DFT results

| formula | symmetry | functional | result |
|---|---|---|---|
| ZnIn₄Ga₅ | C2 | r2SCAN | mean atoms-in-molecules (AIM) charge on Zn -0.02 e; mean atoms-in-molecules (AIM) charge on In 0.23 e; mean atoms-in-molecules (AIM) charge on Ga -0.18 e |
| Na₂Yb₂B₂TeO₁₀ | P2₁/c | r2SCAN | mean atoms-in-molecules (AIM) charge on Na 0.89 e; mean atoms-in-molecules (AIM) charge on Yb 2.23 e; mean atoms-in-molecules (AIM) charge on B 2.41 e; mean atoms-in-molecules (AIM) charge on Te 3.43 e; mean atoms-in-molecules (AIM) charge on O -1.45 e |